Computed values

Sr2InSn2 (P4/mnc) by DFT-r2SCAN → width of the energy range where the principal components of Re ε differ in sign 0.00 eV, mean imaginary part of the interband dielectric function from 800 to 2500 nm 33
Yb2Cu2In (P4/mbm) by DFT-r2SCAN → width of the energy range where the principal components of Re ε differ in sign 0.00 eV, mean imaginary part of the interband dielectric function from 800 to 2500 nm 50
MoNi4Pt3 (I4/mmm) by DFT-r2SCAN → width of the energy range where the principal components of Re ε differ in sign 0.00 eV, mean imaginary part of the interband dielectric function from 800 to 2500 nm 82
MgTiPd14 (P4/mmm) by DFT-r2SCAN → width of the energy range where the principal components of Re ε differ in sign 0.00 eV, mean imaginary part of the interband dielectric function from 800 to 2500 nm 55